RbLaCdSe3 in Cmcm | r2SCAN+rVV10 | nearest neighbours (Cd–Se) 2.60 Å | nearest neighbours (La–Se) 3.02 Å | nearest neighbours (Rb–Se) 3.45 Å